Computed values

Compound & Symmetry & System & Method & Remark & Result \\
\hline
VPd$_{7}$ & I4/mmm, No. 139 & uniaxial strain ∥ [110]: +2% & GFN1-xTB (tight binding) & - & strain energy 1.574 meV atom⁻¹; σ (uniaxial, tension positive) 1.545 GPa \\
CsMgAs & P4/nmm, No. 129 & - & r²SCAN & without LO-TO splitting & highest optical phonon frequency at Γ 289 cm-1 \\